Calculated properties

1. Gd3Co11B4 (P6/mmm): DFT-r2SCAN states at the Fermi level 0.60 per eV per atom